First-principles data

| Crystal | Symmetry | Case | Theory | Result |
|---|---|---|---|---|
| B2 AlCo | Pm3̄m | - | DFT (PBE) | density of states N(E) averaged over approximately EF ± 0.2 eV 0.447 states/eV per atom; avg. Fermi velocity vF 3.081 10⁵ m/s |
| Ag₂BaO₂ | I4₁/amd | cell parameters taken from SrAg₂O₂ | r2SCAN meta-GGA | directional harmonic mean hole mass ⟨1/mh*⟩⁻¹ 0.560 m0 |